| Formula | System | Theory | Remark | Result |
|---|---|---|---|---|
| HfO2 in the tetragonal P42/nmc phase with 37.5% tin substitution on the cation sublattice | fully relaxed Hf20Sn12O64 supercell, one special quasi-random structure | r2SCAN+rVV10 | the tetragonal cell is distorted, and is tetragonal only on average | Bader charge of Sn (average) 2.59 e; Bader charge of Hf (average) 2.74 e; Bader charge of O (average) -1.34 e |
| Sn-doped polar orthorhombic HfO2 (Pca2₁) with Sn on 6.25% of cation sites | (111)-oriented film at 0% biaxial strain, single Hf30Sn2O64 special quasirandom structure | r2SCAN+rVV10 | - | Bader charge of Sn (average) 2.60 e; Bader charge of Hf (average) 2.73 e; Bader charge of O (average) -1.36 e |
| antipolar orthorhombic (Pbca) ZrO2 with Sn on 6.25% of the cation sites and uncompensated vacancies on 1.56% of the O sites | stress-free, one quasi-random Zr30Sn2O63 cell | r2SCAN+rVV10 | - | Bader charge of Sn (average) 2.03 e; Bader charge of Zr (average) 2.69 e; Bader charge of O (average) -1.34 e |
| Hf0.5Zr0.5O2 in the tetragonal P42/nmc phase with 6.25% tin substitution on the cation sublattice | fully relaxed Hf15Zr15Sn2O64 supercell, one special quasi-random structure | r2SCAN+rVV10 | - | Bader charge of Sn (average) 2.58 e; Bader charge of Hf (average) 2.74 e; Bader charge of Zr (average) 2.70 e; Bader charge of O (average) -1.36 e |
| Sn:ZrO2 in the non-polar Pbcn phase, 37.5% Sn on cation sites | fully relaxed Zr20Sn12O64 supercell, one special quasi-random structure | r2SCAN+rVV10 | - | Bader charge of Sn (average) 2.61 e; Bader charge of Zr (average) 2.71 e; Bader charge of O (average) -1.33 e |
| Sn-doped monoclinic Hf0.5Zr0.5O2 (P21/c) with 37.5% of cation sites substituted | fully relaxed Sn12Hf10Zr10O64 supercell, one special quasi-random structure | r2SCAN+rVV10 | the monoclinic phase is strongly distorted | Bader charge of Sn (average) 2.60 e; Bader charge of Hf (average) 2.73 e; Bader charge of Zr (average) 2.69 e; Bader charge of O (average) -1.34 e |
| tetragonal (P42/nmc) HfO2 with Sn on 18.8% of the cation sites | stress-free, one quasi-random Hf26Sn6O64 cell | r2SCAN+rVV10 | the tetragonal cell is distorted, and is tetragonal only on average | Bader charge of Sn (average) 2.59 e; Bader charge of Hf (average) 2.74 e; Bader charge of O (average) -1.35 e |
| Pca2_1 ZrO2:Sn with 3.12% Sn on the cation sublattice and 3.12% uncompensated O vacancies on the O sublattice | fully relaxed Zr31SnO62 supercell, one special quasi-random structure | r2SCAN+rVV10 | - | Bader charge of Sn (average) 0.59 e; Bader charge of Zr (average) 2.67 e; Bader charge of O (average) -1.35 e |